At the mBEEF level, a neutral hydrogen interstitial defect in Cu4Al3 [R-3] (28-site supercell, μ_Al at the Al-rich limit) (remark: doubtful: it includes the strain energy of another functional's geometry) shows a defect formation enthalpy ΔHf of 1.39 eV.
According to PBEsol, a neutral Zn vacancy in LiZn2AlO4 [I-42m] (40-atom cell, from the pure elements) has a defect formation enthalpy ΔHf of 6.21 eV.
At the MACE-MPA-0 (machine-learned potential) level, a neutral Al-on-La antisite in La2Pd4AuAl3 [P-4m2] (40-atom cell, from the pure elements) shows a defect formation enthalpy ΔHf of 2.19 eV.
According to r2SCAN, a neutral hafnium monovacancy (site 3 of 3) in Hf3ZrSb2As2 [P3m1] (supercell size: 32 atoms, reference: pure elements) has a defect formation enthalpy ΔHf of 2.13 eV.
At the MACE-MPA-0 (machine-learned potential) level, a neutral thallium-on-zinc antisite in LiTlZnSe2 [C2/m] (supercell size: 30 atoms, reference: pure elements) shows a defect formation enthalpy ΔHf of 1.15 eV.
At the SevenNet-l3i5+D3(BJ) (machine-learned potential) level, a neutral oxygen monovacancy in PrZnSbO [P4/nmm] (supercell size: 32 atoms, reference: pure elements) shows a defect formation enthalpy ΔHf of 5.05 eV.
According to r2SCAN, a neutral cadmium monovacancy (site 2 of 4) in Cd4S3Se [P3m1] (supercell size: 32 atoms, reference: pure elements) has a defect formation enthalpy ΔHf of 3.89 eV.
At the MS0 level, a neutral Sr vacancy in SrBiBS4 [P-1] (28-atom cell, from the pure elements) (remark: doubtful: it includes the strain energy of another functional's geometry) shows a defect formation enthalpy ΔHf of 6.17 eV.
According to PBEsol, a neutral magnesium monovacancy (next to 1 S and 3 Te) in MgZn3S2Te2 [P3m1] (supercell size: 48 atoms, reference: pure elements) has a defect formation enthalpy ΔHf of 2.40 eV.
At the HSE06 level, a neutral Ir vacancy (site 2 of 3) in La2Ir4CuGa3 [P-4m2] (30-atom cell, from the pure elements) (remark: doubtful: it includes the strain energy of another functional's geometry) shows a defect formation enthalpy ΔHf of 1.64 eV.
At the rVV10 level, a neutral iodine monovacancy in CoTeI [Pmmn] (supercell size: 24 atoms, reference: pure elements) shows a defect formation enthalpy ΔHf of 2.06 eV.
At the HSE06 level, a neutral sulfur monovacancy (next to 2 Pd and 1 S) in PtPdS4 [P2_1/c] (supercell size: 24 atoms, reference: pure elements) (remark: doubtful: it includes the strain energy of another functional's geometry) shows a defect formation enthalpy ΔHf of 2.21 eV.